Simulation summary

compound  space group  case  method  remark  result
ScAs3Se2Te4  R3m, rhombohedral  -  r2SCAN+rVV10  -  hole effective mass (harmonic mean over directions) 0.518 mₑ
GaBiS2  P2/c, monoclinic  -  PBEsol  -  average DOS within approximately ±0.2 eV of the Fermi level 0.123 states/eV per atom; G_Hill 21.16 GPa; VRH Young's modulus 57.91 GPa; Poisson's ratio (Voigt–Reuss–Hill average) 0.369; vL (polycrystal) 3.981 km/s; polycrystalline shear wave velocity 1.816 km/s
PtRhAl2  I4/mmm, tetragonal  -  RPA@r2SCAN  doubtful: it includes the strain energy of another functional's geometry  ΔEf -1.0 eV atom⁻¹
NaScS2  P-3m1, trigonal  -  PBEsol  -  lowest optical phonon frequency at Γ (imaginary shown as negative) 118.2 cm-1; relative permittivity εr (electronic contribution, averaged over directions) 6.283; lattice thermal conductivity (κxx + κyy + κzz)/3 at 300 K 6.144 W/m-K; lattice thermal conductivity κ⊥ (normal to c) at 300 K 7.807 W/m-K; lattice thermal conductivity κL along c at 300 K 2.820 W/m-K; mean κ_lat of the monoisotopic crystal at T = 300 K 6.166 W/m-K
Pb2SeTe  R-3m, rhombohedral  -  PBEsol  without LO-TO splitting  highest Γ-point phonon frequency 139 cm-1
L12 Ni3Ge  Pm-3m, cubic  -  CHGNet 0.3.0 (machine-learned potential)  -  lowest optical phonon frequency at Γ (imaginary shown as negative) 101.0 cm-1
Zr3NbTi4Ge4  Amm2, orthorhombic  -  r²SCAN  -  volume 18 A^3/atom
NbRh2  P6_3/mmc, hexagonal  -  r2SCAN+rVV10  -  ΔEf -0.5 eV atom⁻¹
GaAsSiO  P4/nmm, tetragonal  -  HSE06  -  calculated Eg 0.0 eV
Mo4SnPb3O16  R3, rhombohedral  -  PBEsol  -  bulk modulus B0 24 GPa
Cd2PbSiPAs3  P1, triclinic  -  r²SCAN  -  volume 26 A^3/atom
PbCdSSe  P6_3mc, hexagonal  at p = 1 GPa  LDA  -  volume 26 A^3/atom
Ag2CdHfS2Te2  Fmm2  -  optB88-vdW  doubtful: it includes the strain energy of another functional's geometry  ΔEf -0.5 eV atom⁻¹
Ta10CoIr  C2/m, monoclinic  -  PET-OMat-S (machine-learned potential)  -  polycrystalline shear wave velocity 2.087 km/s; Debye temperature from elastic wave velocities 270.2 K
InNbO4  C2/m, monoclinic  -  HSE06  -  calculated Eg 5.1 eV
YZrZn2  Amm2, orthorhombic  -  PET-MAD-S 1.6 (machine-learned potential)  -  bulk modulus B0 71 GPa
Mg8SeSTe6  Pm  -  PET-OMat-S (machine-learned potential)  -  volume 32 A^3/atom
Rh4As4SeS3  R3, rhombohedral  -  PET-OMAD-S+D3(BJ) (machine-learned potential)  -  volume 16 A^3/atom
Zr2CrFe3  R-3m, rhombohedral  -  LDA  not the ground state; doubtful: it relaxed to a cell whose proportions differ from the given one's by over 8%  ΔEf -0.3 eV atom⁻¹
AgMnInTe3  P1, triclinic  -3% biaxial strain parallel to (100)  r²SCAN  -  maximum distance from Ag to its first-shell neighbors 2.796 Å; strain perpendicular to the (100) plane 3.610 %
KMnSe2  I-4m2, tetragonal  -  PBEsol+SOC  -  average DOS within approximately ±0.2 eV of the Fermi level 0.400 states/eV per atom; highest spin magnetic moment among all atomic sites 3.666 μB; highest atom-resolved orbital moment mL in absolute value 0.036 μB
K2AuBrCl3  Amm2, orthorhombic  -  HSEsol  -  volume 30 A^3/atom
IrPt3Rh4  R-3m, rhombohedral  at p = 1.5 GPa  PBEsol  -  volume 14 A^3/atom
HfPtPdCu  I-4m2, tetragonal  -  r²SCAN  -  volume 15 A^3/atom
Ta2Ti3Ir  R-3m  -  r²SCAN  -  volume 17 A^3/atom
TaNb2C  P6_3/mmc, hexagonal  -  WC  doubtful: it includes the strain energy of another functional's geometry  ΔEf -0.3 eV atom⁻¹
Pd3PtSn4  Pm, monoclinic  -  r²SCAN  -  average DOS within approximately ±0.4 eV of the Fermi level 0.260 states/eV per atom; largest normal-mode wavenumber at the simulation cell's Brillouin-zone center 188.0 cm-1; ΔH_mix relative to PdSn (Pnma) and PtSn (Pnma) -8.927 meV/atom
Fr2RbK3H6  Cm, monoclinic  -  r2SCAN+rVV10  doubtful  electron band mass 0.50 mₑ
Zn3TeS2  I2_12_12_1, orthorhombic  +1% biaxial strain parallel to (001)  r²SCAN  -  strain energy 1.494 meV/atom; half-trace of the in-plane stress tensor (compression negative) 1.167 GPa
Hg5S2Te3  Imm2, orthorhombic  lattice parameters set to Cd5S2Te3 values  HSE06  -  calculated Eg 0.0 eV
Sc3CoIn2  P4/mmm, tetragonal  -  HSE06  -  lowest optical phonon frequency at Γ (imaginary shown as negative) 79.70 cm-1
Pd4Te3Se5  P3m1  -  LDA  -  average DOS within approximately ±0.4 eV of the Fermi level 0.420 states/eV per atom